Simulation summary

r2SCAN+SOC predicts that Ni4PdPt4 (I4/mmm) has an orbital moments (spins along c, Ni) of 0.031 μB, an orbital moments (spins along c, Pd) of 0.000 μB, an orbital moments (spins along c, Pt) of 0.118 μB, an orbital moments (spins along a, Ni) of 0.024 μB, an orbital moments (spins along a, Pd) of 0.026 μB and an orbital moments (spins along a, Pt) of 0.110 μB.
r2SCAN+SOC predicts that Sr4AlRuO8 (Cmmm) has an orbital moments (spins along b, Ru) of -0.015 μB and an orbital moments (spins along a, Ru) of -0.013 μB.
r2SCAN+SOC gives NiPt3 (Pmmn) an orbital moments (spins along b, Ni) of 0.015 μB and an orbital moments (spins along c, Ni) of 0.015 μB.
r2SCAN+SOC predicts that Cr2FeIr (Pmmm) has an orbital moments (spins along a, Ir) of 0.027 μB, an orbital moments (spins along c, Fe) of 0.101 μB and an orbital moments (spins along c, Ir) of 0.000 μB.
r2SCAN+SOC gives FePd8 (I4/mmm) an orbital moments (spins along c, Fe) of 0.062 μB and an orbital moments (spins along a, Fe) of 0.062 μB.
r2SCAN+SOC predicts that Na2CrH2F8 (C2/m) has an orbital moments (spins along [304], Cr) of -0.041 μB.
r2SCAN+SOC gives ScZr2Co3 (P-3m1) an orbital moments (spins along c, Sc) of -0.013 μB and an orbital moments (spins along a, Sc) of -0.012 μB.
r2SCAN+SOC predicts that Mn2ZnGa (P4/mmm) has an orbital moments (spins along c, Mn) of 0.010 μB and an orbital moments (spins along a, Mn) of 0.010 μB.
r2SCAN+SOC predicts that Ba2LaOsO6 (Fm-3m) has an orbital moments (spins along c, Os) of -0.079 μB, an orbital moments (spins along c, O) of 0.008 μB, an orbital moments (spins along [110], Os) of -0.079 μB and an orbital moments (spins along [110], O) of 0.008 μB.
r2SCAN+SOC gives AgCr2S4 (C2/m) an orbital moments (spins along b, Cr) of -0.019 μB.
r2SCAN+SOC predicts that EuAg2SiS4 (I222) has an orbital moments (spins along a, Eu) of -0.019 μB and an orbital moments (spins along b, Eu) of -0.014 μB.
r2SCAN+SOC predicts that Ti5Fe4Ni (P4/mmm) has an orbital moments (spins along c, Ni) of 0.016 μB.
r2SCAN+SOC predicts that Y2Ni2Pt5Cu (P4/mbm) has an orbital moments (spins along c, Y) of -0.003 μB, an orbital moments (spins along c, Ni) of 0.006 μB, an orbital moments (spins along a, Y) of 0.001 μB, an orbital moments (spins along a, Ni) of -0.007 μB and an orbital moments (spins along a, Cu) of -0.007 μB.
r2SCAN+SOC predicts that Mn2Ni9As (P4/mmm) has an orbital moments (spins along c, Mn) of 0.013 μB and an orbital moments (spins along a, Mn) of 0.014 μB.
r2SCAN+SOC predicts that VSbSe4 (C2/m) has an orbital moments (spins along [1 −0.38 −0.86], V) of -0.030 μB and an orbital moments (spins along [0.03 1 −0.01], V) of -0.032 μB.
r2SCAN+SOC predicts that Hf3MnNi12 (P4/mmm) has an orbital moments (spins along c, Mn) of 0.017 μB and an orbital moments (spins along a, Mn) of 0.017 μB.